PBEsol0 predicts that CdZnNbVO7 (P1, No. 1) ((001) in-plane biaxial strain of -2%) has a calculated minimum direct band gap of 5.159 eV.